DFT results

formula  symmetry  case  method  remark  IP [eV]
HfZrO4(010)  Pc  10.5 Å thin film  DFT (LDA)  doubtful: the cells may differ in a second way, such as a distortion that only some of them made, so their differences needn't come from the stated change  7.53
wurtzite MgTe(10-10)  P6_3mc  7.9 Å thin film  PBEsol+D3  -  5.85
argutite (GeO2)  -  (100) surface plane, 11.2 Å thin film  DFT-PBE  -  8.32
AlBN2(11-20)  P3m1  4.3 Å thin film  DFT-PBEsol  -  4.98
AgCoO2(11-20)  R-3m  4.3 Å thin film  DFT-r2SCAN  -  4.84
sinoite (Si2N2O)  -  (110) surface plane, 9.4 Å thin film  HSE06@PBE  -  7.64
ilmenite CdSnO3(0001)  -  5.0 Å thin film  DFT-PBEsol  -  6.14
Ba3In2O6  I4/mmm  (101) surface, 12.4 Å film  rev-vdW-DF2  -  4.63
Al2SeS  -  neutral S monovacancy in a sheet, 36 atoms/cell  revPBE+D3(BJ)  doubtful  5.62
AuScO2  P63/mmc  (10-10) surface, 5.6 Å film  DFT-PBEsol  -  5.38
La4S5O(010)  Cm  8.6 Å thin film  PBE+D3(BJ)  -  4.35
GeSi2N4(010)  P2_1/m  7.4 Å thin film  HSE06@PBE  -  6.72